According to DFT-HSE06, the (10-10) face of strontium nickel oxide (SrNiO3) (P6_3mc) (13.9 Å film) has an electron affinity χ of 2.30 eV.
According to DFT-HSE06, the (10-11) face of calcium lead bromide (Ca2PbBr6) (P-31m) (9.0 Å film) has an electron affinity χ of 3.02 eV.
According to DFT-r2SCAN, the (001) face of Sc4CSn2 (I4/mmm) (22.2 Å film) has an electron work function of 3.58 eV.
At the r²SCAN+rVV10 level, the Ni_Zn defect in Sr3Pt7Zn2 intermetallic (C2/m) (1 in 6) shows a near-Fermi-level density of states (DOS, window half-width ≈ 0.4 eV) of 0.491 states/eV per atom.
According to DFT-r2SCAN, Nb3W2Mo (P4/mmm) has a near-Fermi-level density of states (DOS, window half-width ≈ 0.4 eV) of 0.709 states/eV per atom.
According to TM, a neutral Sn vacancy (14-fold site) in NbCo2Sn (Pmma) (32-atom cell) has a near-Fermi-level density of states (DOS, window half-width ≈ 0.4 eV) of 0.620 states/eV per atom, a spin polarisation near the Fermi level of -5.35 %, a total spin moment ms of the cell of 9.984 Bohr magnetons and a largest local magnetic moment (spin contribution) of 1.111 Bohr magnetons.
According to DFT-r2SCAN, the (100) face of rubidium silver oxide (RbAgO2) (C2/c) (9.8 Å film) has an ionisation energy of 5.41 eV.
According to DFT-HSE06, the (100) surface of Fe4Pt2Pd2Ni (C2/m) (21.5 Å film) (remark: doubtful: it includes the strain energy of another functional's geometry) has a surface energy σ of 1.87 J/m2.
At the TASK level, Mg substituting for Si in HfSiO4 (I41/amd) (1 in 6) shows a total spin moment ms of the cell of 2 Bohr magnetons and a largest local magnetic moment (spin contribution) of 0.222 Bohr magnetons.
At the DFT-r2SCAN level, Au4In intermetallic (C2/m) shows a cell length a of 9.362 Å, a b lattice parameter of 4.151 Å and a cell length c of 6.620 Å.
According to PET-MAD-S 1.6 (machine-learned potential), Ag2CdSiS4 (I-42m) has an E_f of -0.58 eV per atom.
According to DFT-r2SCAN, the (100) face of Zr2InAl intermetallic (I-4m2) (4.1 Å film) has a near-Fermi-level density of states (DOS, window half-width ≈ 0.2 eV) of 0.678 states/eV per atom.
According to DFT-HSE06, the (100) face of CaCu2GeSe4 (I-42m) (9.1 Å film) has a surface energy σ of 0.60 J/m2.
At the DFT-r2SCAN level, the (010) face of Hf5Ga intermetallic (Cmmm) (13.1 Å film) shows an avg. NN distance rNN of 3.007 Å, a vertical distance between the film's topmost and bottommost nuclei of 10.77 Å and a closest atom–atom distance of 2.975 Å.
According to DFT-r2SCAN, the (101) face of Ti5Ru4Zn intermetallic (P4/mmm) (9.0 Å film) has a surface energy σ of 2.85 J/m2.
At the DFT (LDA) level, the Ir_Pd defect in L12 Pd3Sn (1 in 24) (remark: doubtful: it includes the strain energy of another functional's geometry) shows a ΔE_sub of 1.12 eV.
According to DFT (LDA), the (001) face of cobalt chromium phosphide (CoCrP2) (P2_1/m) (5.8 Å film) has a near-Fermi-level density of states (DOS, window half-width ≈ 0.2 eV) of 0.928 states/eV per atom, a spin polarisation near the Fermi level of -8.08 % and a largest local magnetic moment (spin contribution) of 0.923 Bohr magnetons.
At the HISS level, the (11-20) face of strontium calcium zinc silicide (SrCaZn2Si2) (P-3m1) (4.2 Å film) shows a calculated band-gap energy of 0.39 eV.
At the DFT-HSE06 level, the V_B^0 defect (4-fold site) in K3B6O10Cl (R3m) (60-atom cell) shows a calculated widest gap in the density of states around EF of 4.311 eV, a calculated HOMO-LUMO gap of 1.535 eV, a total spin moment ms of the cell of 3 Bohr magnetons and a largest local magnetic moment (spin contribution) of 0.578 Bohr magnetons.
At the DFT-r2SCAN level, the Al_Pt^0 defect (12-fold site) in Pt2PdAl intermetallic (Fmmm) (32-atom cell, from the pure elements) shows an E_form of -1.20 eV.
At the TM level, platinum bismuth selenide (PtBi2Se) (R-3m) (remark: doubtful: it includes the strain energy of another functional's geometry) shows an E_f of -0.21 eV per atom.
According to DFT-HSE06, Sr3Ca4 intermetallic (I4/mmm) has a calculated band-gap energy of 0.00 eV.
At the DFT-PBEsol level, the As_Te defect (site 1 of 3) in Sc4STe5 (P-1) (1 in 15) shows a near-Fermi-level density of states (DOS, window half-width ≈ 0.4 eV) of 0.339 states/eV per atom.
According to DSH, a neutral As vacancy (next to 3 Mo) in WMoAs2Br2 (P3m1) (24-atom cell) (remark: doubtful: the moment doesn't fit the electron count, so bands are partly filled on this k-mesh) has a calculated HOMO-LUMO gap of 0.000 eV, a total spin moment ms of the cell of 1.5 Bohr magnetons and a largest local magnetic moment (spin contribution) of 0.663 Bohr magnetons.